When half-Heusler HfNiSn [F$\bar{4}$3m, No. 216] is calculated with DFT (LDA), the wavenumber of the lowest-lying optical phonon at the Brillouin zone centre (negative if imaginary) is 177.3 1/cm. When InGaSe2 [R3m] (-1% biaxial strain in the (0001) plane) is calculated with DFT (LDA), the wavenumber of the lowest-lying optical phonon at the Brillouin zone centre (negative if imaginary) is 47.45 1/cm. We ran MACE-MPA-0 (machine-learned potential) on tetragonal Co1 Ni1 W2 [P4/mmm, No. 123] (remark: not the ground state) and found that its wavenumber of the lowest-lying optical phonon at the Brillouin zone centre (negative if imaginary) is 91.38 1/cm. When hexagonal Cd1 K2 P2 Zn1 [P$\bar{6}$m2, No. 187] is calculated with DFT (r2SCAN), the wavenumber of the lowest-lying optical phonon at the Brillouin zone centre (negative if imaginary) is 54.19 1/cm.